SrAuIn2Ge [I4mm], +1% [110] uniaxial strain by HSE03 => DOS within ~0.2 eV of EF 0.236 states/eV per atom, strain-induced change in total energy 0.544 meV per atom, applied uniaxial stress (σ > 0 for tension) 0.718 GPa
Ni7Al [I4/mmm], +1.5% (100) biaxial strain by PBEsol => DOS within ~0.2 eV of EF 1.291 states/eV per atom, near-EF spin polarization -67.45 %, maximum site-projected spin moment 0.481 μB, strain-induced change in total energy 3.586 meV per atom, average of the two in-plane principal stresses (tension taken as positive) 3.460 GPa